DFT results

[DFT (r2SCAN)] Σ9 (221)[1-10] STGB in fcc Cu, tension along z (GB normal) at 0 K, ε_xx = ε_yy = 0, 40-site bicrystal, min. width 2.5 Å, inter-GB distance 12 Å, ENCUT = 450 eV, ε_zz referred to the pure bicrystal length, σ_zz > 0 for tension (remark: not fully relaxed; a rearranged structure's, as it has already given way in part): normal stress σ_n (ε = 18%) = 9.3 GPa
[RPBE] symmetric tilt grain boundary (11-21)[1-100] in hexagonal close-packed ruthenium, tension along z (GB normal) at 0 K, ε_xx = ε_yy = 0, 40-site bicrystal, min. width 4.7 Å, inter-GB distance 13 Å, ENCUT = 450 eV, ε_zz referred to the pure bicrystal length, σ_zz > 0 for tension: normal stress σ_n (ε = 0%) = -0.2 GPa, normal stress σ_n (ε = 3%) = 13.0 GPa, normal stress σ_n (ε = 6%) = 22.6 GPa, normal stress σ_n (ε = 9%) = 28.9 GPa, normal stress σ_n (ε = 12%) = 31.2 GPa, normal stress σ_n (ε = 12.75%) = 30.7 GPa